compound, symmetry, functional, calculated band gap [eV]
ScGaN2, R-3m, r2SCAN0, 3.80